Computed values

r²SCAN+rVV10 gives a N3≡Si• dangling bond near the Si3N4/GaN polar-face interfaces (1.0 Å into the amorphous Si3N4 from interface 2, the N face, (000-1), of GaN against Si3N4, total charge 0, reaction: Si• + H2 → Si-H + H) (remark: one path at one site in one model; not checked against measurements) an energy of the initial state relative to the neutral dangling bond alone and H2 in the gas of 0.00 eV, an energy of the transition state relative to the neutral dangling bond alone and H2 in the gas of 0.56 eV and a reaction energy from separated reactants to separated products of 0.67 eV. HSE06 hybrid DFT gives a near-interface dangling-bond defect on a Si atom bonded to three C atoms, in SiO2 on the polar (0001)/(000-1) surfaces of 4H-SiC (0.8 Å into the 4H-SiC from interface 1, the Si face, (0001), of 4H-SiC against SiO2, total charge 0, reaction: Si• + H2 → Si-H + H) (remark: one path at one site in one model; the released atom ends up bonded, not free; this method missed its lab check) an energy of the initial state relative to the neutral dangling bond alone and H2 in the gas of 0.12 eV, an energy of the transition state relative to the neutral dangling bond alone and H2 in the gas of 1.03 eV, an energy of the final state relative to the neutral dangling bond alone and H2 in the gas of -1.03 eV and a reaction energy from separated reactants to separated products of 0.91 eV.